amorphous In-Ga oxide (In:Ga = 1:1), In atom (with a share of the trapped electrons; neighbours O at 2.05, 2.18, 2.19, 2.24 and 2.26 Å; nearest metal Ga at 2.80 Å; 2.08 Å from the defect) at an O vacancy (charge 0; the missing O was bonded to 3 In and 1 Ga; nearest metals Ga at 1.6 Å, In at 2.1 Å, In at 2.6 Å, In at 2.6 Å and Ga at 3.6 Å) by r2SCAN ΔSCF (remark: not checked against measurements; a learned potential made the glass) → E$_{B}$(In 3d) − ⟨E$_{B}$(In 3d, defect-free film)⟩ -0.39 eV